hexagonal GeO₂, point defect Mg_Ge, -1 charge state, S = 1/2, symmetry close to C2 | PBEsol on HSE06 geometries | total spin-up minus spin-down population of the Ge atoms: -0.01 electrons | total spin-up minus spin-down population of the Mg atoms: -0.01 electrons | total spin-up minus spin-down population of the O atoms: 1.01 electrons